At the HSE06 hybrid DFT level, NiAuBi2 (space group P-3m1) shows a formation energy of -0.1 eV/atom. According to DFT (PBEsol), Zn4Mg2Se4TeS (space group Cm) has an elastic Debye temperature of 251.2 K. At the r2SCAN meta-GGA level, MnPtNi4 (space group Cmmm) shows a volume of 12 Å³/atom. According to r2SCAN+rVV10, LaAgMgAl4 (space group P4/mmm) has a density of states within about 0.2 eV of the Fermi level of 0.358 states/eV per atom. According to MS-B86bl, InS (space group Fm-3m) has a density of states within about 0.2 eV of the Fermi level of 0.471 states/eV per atom and a mean Fermi velocity of 8.001 10⁵ m/s. According to r2SCAN meta-GGA, double perovskite Ba2ErBiO6 has a theoretical band gap of 0.0 eV. According to MACE-MPA-0 (machine-learned potential), SrPd2GeP (space group I4mm) has an elastic constant C44 of 40.07 GPa, a Poisson's ratio (Hill average) of 0.326, a longitudinal speed of sound in a polycrystal of 4.114 km/s, a transverse speed of sound in a polycrystal of 2.091 km/s and an elastic Debye temperature of 261.0 K. According to r2SCAN meta-GGA, SrZn2Cl2F4 (space group Cm) has a formation energy of -2.7 eV/atom. At the HSE06+BSE level, Rb3ClI2 (space group Immm) shows a refractive index at 589 nm with excitons of 1.841. According to DFT (PBEsol), Ag3BiTe4 (space group I-42m) has a bulk modulus of 47 GPa. At the r2SCAN meta-GGA level, InGaAlSb3 (space group Cmc21) shows a lowest optical phonon at the zone centre (negative if imaginary) of 33.95 cm⁻¹, a mean lattice thermal conductivity at 300 K of 14.43 W/(m K) and a mean lattice thermal conductivity at 300 K with a single isotope of each element of 14.55 W/(m K). At the HSE06 hybrid DFT level, Hf2PdAu3 (space group P4mm) shows a density of states within about 0.2 eV of the Fermi level of 0.204 states/eV per atom. At the DFT (PBEsol) level, SnCd3STe3 (space group Pm) shows a formation energy of -0.3 eV/atom. At the HSE06 hybrid DFT level, Hf2ZrRh (space group P4/mmm) (+0.8% uniaxial strain along [110]) shows a theoretical band gap of 0.0 eV. According to DFT (PBEsol), Sc4AsSe3 (space group Cmmm) (+3% biaxial strain parallel to (001)) has a density of states within about 0.2 eV of the Fermi level of 0.475 states/eV per atom, an energy relative to the unstrained cell of 16.74 meV/atom and a mean in-plane stress, positive in tension of 4.395 GPa. At the HSE06+D3 level, Sn3S2Se4 (space group P-3m1) (+1.5% biaxial strain parallel to (0001)) shows a strain normal to the (0001) plane of -0.945 %. At the TM level, Sr4Sb2O (space group I4mm) (+2.4% biaxial strain in the (001) plane) shows a theoretical band gap of 0.9 eV. According to PBE0-1/3+SOC, KBrF2 (space group P63/mmc) has a volume of 24 Å³/atom. According to HSE06 hybrid DFT, MgCuO2 (space group Cmme) (-3% uniaxial strain along [010]) has a theoretical band gap of 0.0 eV. At the MGGAC level, SrVNO2 (space group P4mm) (remark: doubtful) shows an electron effective mass of 0.68 m_e. At the HSE06 hybrid DFT level, In4AlPAs4 (space group R3m) (-3% uniaxial strain along [11-20]) (remark: without LO-TO splitting) shows a highest zone-center phonon of 368 cm-1. According to DFT (PBEsol), KLaSSe (space group R3m) has a long-wavelength refractive index (mean over directions) of 2.273 and a birefringence (extraordinary less ordinary index) of -0.334. According to DFT (PBEsol), CuGa2AsS2 (space group I-4m2) (+1% strain applied along the [100] axis) has an energy relative to the unstrained cell of 0.619 meV/atom and a uniaxial stress, positive in tension of 1.008 GPa. According to PBEsol+DMFT, cubic BaMoO3 (-1% strain applied along the [001] axis) has a largest lasting moment of a d shell in the paramagnet of 0.576 μB, a largest instantaneous moment of a d shell of 1.800 μB and a mass enhancement of the quasiparticles of 1.587. According to DFT (PBEsol), ordered InAs0.6Sb0.4 (space group R3m) has a volume of 31 Å³/atom. At the Tersoff (force field) level, ordered Si0.125Ge0.875 (space group P-4m2) (at a pressure of 2 GPa) shows a lowest optical phonon at the zone centre (negative if imaginary) of 101.2 cm⁻¹. At the optB88-vdW level, YTaB4 (space group P6/mmm) (at the lattice parameters of YVB4) shows a density of states within about 0.2 eV of the Fermi level of 0.142 states/eV per atom. According to DFT (PBEsol), Ba2ZnAsP (space group Ima2) (remark: doubtful) has a static dielectric constant of 24. At the r2SCAN meta-GGA level, SrZn (space group Cmcm) shows a resistivity at 300 K of 32 μΩ cm. According to r2SCAN+SOC, Cu2ZnCl4 (space group P-42m) has an electron effective mass of 0.36 m_e. According to BEEF-vdW, rhombohedral LaFeO3 has a density of states within about 0.4 eV of the Fermi level of 0.594 states/eV per atom, a spin polarisation near the Fermi level of -56.17 % and a largest spin moment on one atom of 3.034 μB. In experiments on LaFeO3 (Pnma), the ordered moment is 4.6 μB (for Fe). At the DFT (PBEsol) level, ordered In0.5Ga0.5Sb (space group P2/m) (at the lattice parameters of InAuSb2) (remark: doubtful) shows a mean Fermi velocity of 8.497 10⁵ m/s.